Calculated properties

Hafnium substituting for lanthanum paired with silicon substituting for lanthanum in A-type La2O3 was studied in HSE06 (remark: the host may rearrange around Hf_La–Si_La(+4); the host may rearrange around Hf_La–Si_La(+5)), where its transition level (+5/+4) above Ev equals 0.37 eV and its transition level (+5/+4) below Ec equals 4.94 eV.